With HSE06 hybrid DFT, we obtain for the barium–fluorine complex (Ba_Hf–F_i) in monoclinic HfO2 (charge 0, spin 1/2, about C1 symmetry, nucleus: Hf with 7 O at 2.05 to 2.26 Å, 2.23 Å from the atom with the most spin) (remark: a lower, rearranged state exists) a Voronoi atomic spin population ρ of -0.008 electrons, a p-orbital spin population in the atom's PAW sphere of -0.001 electrons and a Nd↑ − Nd↓ in the atom's PAW sphere of -0.008 electrons.

Calculations on the reaction PHC(CH3)3* → PH2* + CH2C(CH3)2(g) (β-hydride elimination; the group's β H atom goes to the P atom that bore the alkyl) at the two atoms of one dimer (Ge-PHC(CH3)3 and Ge-H) on 2×1-reconstructed Ge(001), otherwise H-terminated (in-plane supercell area 2.56 nm²) with r2SCAN+rVV10 yield a zero-point energy correction to the reaction energy to the separated products of -0.18 eV.

Calculations on gaseous MoHCpCl2 with ωB97M-V//ωB97X-D3(BJ) (remark: the singlet is spin-contaminated, so the true gap may be twice this) yield a ΔEST (singlet minus triplet) of 13.9 kJ mol⁻¹.

Calculations on an N vacancy near the interface of SiO2 on Si3N4 (model 2) (6.3 Å into the amorphous Si3N4 from interface 2, at a site bonded to 3 Si) with TASK (remark: one site in one model; a metastable level in HSE06; the glass itself may hold the carrier; the same calculation in HSE06 missed its lab check) yield a Fermi level above the amorphous Si3N4 VBM at which charge states +2 and 0 have equal formation energy of 0.99 eV.

Calculations on Ba-substituted Ruddlesden-Popper Sr4Ti3O10 (2 Ba on Sr sites per 2 f.u.) (space group Cm, lowest-energy configuration sampled, fully relaxed at zero pressure) with r2SCAN+rVV10 (remark: not checked against measurements) yield a normalised weight w_O at the valence band edge of 0.99 and a Ti character of the CBM of 0.95.

With LAK on r2SCAN geometries, we obtain for an O atom (bonded to 2 In and 1 Zn; 3.85 Å from the defect) at an O vacancy holding one H (charge -1; as H on metal; the missing O was bonded to 3 In and 1 Zn; nearest metals Zn at 1.7 Å, In at 1.9 Å, In at 2.7 Å, Zn at 3.1 Å and In at 3.2 Å) in amorphous indium gallium zinc oxide with an atomic ratio of In:Ga:Zn = 5:1:6 (remark: such values missed their lab check; a learned potential made the glass; metals trap two of the electrons, and in HSE06 such forms are almost never as stable as charge +1) a NQCC C_Q for ¹⁷O of 4.25 MHz.

Calculations on an O atom (bonded to 1 O at 1.44 Å and 2 Hf at 2.14 Å; 2.5 Å from the defect's centre; 1.0 Å into the amorphous HfO2 from the interface) at interstitial O (charge 0; 0.7 Å into the amorphous SiO2 from the interface) in a stack of all-amorphous HfO2-on-SiO2 stack with PBEsol ΔSCF on HSE06 geometries (remark: atoms' shifts narrowly missed their lab check; one small model of the interface; includes a wider rearrangement of the stack; atoms move off their sites) yield an EB(O 1s, with defect) − EB(O 1s, same atom without defect) of 1.61 eV, a contribution of initial-state effects to the oxygen 1s XPS shift compared with the same atom without the defect of 2.06 eV and a ΔEB^final(O 1s), screening term only, vs. the same atom without the defect of -0.45 eV.

With BEEF-vdW on rev-vdW-DF2 geometries, we obtain for an ordered monolayer of the carboxylic acid C9H18O2 (R-COOH → RCOO* + ½ H2, R = octyl) on bare Re(0001) (3.81 molecules per nm², 1 per cell) (remark: not checked against measurements) a monolayer formation energy per molecule from the uncoated substrate and the vapor (negative values favorable) of -1.63 eV and a work function of the surface without the monolayer of 5.24 eV.